DFT results

formula, space group, system, method, result, observed
Nb3IrCo4B2, P4/mbm, -, GGA-PBE, unit cell dimension a 8.579 Å; c 3.307 Å, -
ZnIn2Te4, I-4, -0.8% biaxial strain in the (001) plane, GGA-PBE, unit cell dimension a 6.199 Å; c 12.71 Å; density 5.476 g/cm3; average nearest-neighbor distance 2.737 Å; shortest center-to-vertex distance in the Te coordination polyhedron 2.693 Å; first-shell Te bond distance (max.) 2.851 Å, "unstrained ZnIn2Te4 (defect chalcopyrite, I-4): a = 6.122, c = 12.24 Å (298 K), density = 5.83 g/cm³"
Cd2AsCl, P3m1, -, GGA-PBEsol, unit cell dimension a 4.420 Å; c 6.729 Å; density 4.889 g/cm3; average nearest-neighbor distance 2.598 Å; shortest center-to-vertex distance in the Cl coordination polyhedron 2.761 Å; first-shell Cl bond distance (max.) 2.941 Å, -
Dy3Co9Al3Si2, P-62m, -, GGA-PBE, unit cell dimension a 9.354 Å; c 3.136 Å, -
Y2CrSn8, P4/mmm, -, GGA-PBE, unit cell dimension a 4.714 Å; c 12.59 Å, -
Mg16GdAl12, R3m, -, PBE+U, unit cell dimension a 15.08 Å; c 8.967 Å, -
GeSiO4, P-421m, -1.2% biaxial strain in the (001) plane, GGA-PBEsol, unit cell dimension a 4.253 Å; c 5.621 Å; density 5.379 g/cm3; average nearest-neighbor distance 1.794 Å; shortest center-to-vertex distance in the Ge coordination polyhedron 1.865 Å; first-shell Ge bond distance (max.) 1.881 Å, -
ordered PtGe0.5Si0.5, Pmc2_1, uniaxial strain ε = +1.6% along [100], GGA-PBEsol, unit cell dimension a 3.711 Å; unit cell dimension b 5.990 Å; c 5.631 Å; density 13.02 g/cm3; average nearest-neighbor distance 2.440 Å; shortest center-to-vertex distance in the Pt coordination polyhedron 2.400 Å, -